Crystal & Symmetry & Case & Method & Result \\
\hline
ScAl$_7$N$_8$ & No. 8 & Re-on-Al substitution, atomically ordered alloy, substitution at the 2a Wyckoff site, 4 neighbouring N atoms, average site–N distance 1.91 Å & HSE06 & d$_{NN}$(Re–N) at q = +4 1.80 Å; Re off-site displacement, q = +4 0.04 Å; d$_{NN}$(Re–N) at q = +3 1.85 Å; Re off-site displacement, q = +3 0.11 Å; d$_{NN}$(Re–N) at q = +2 1.88 Å; Re off-site displacement, q = +2 0.26 Å \\
GaAl$_7$N$_8$ & No. 8 & Re-on-Ga substitution, ordered phase of the alloy & DD-RSH-CAM & d$_{NN}$(Re–N) at q = -2 1.85 Å; Re off-site displacement, q = -2 0.62 Å \\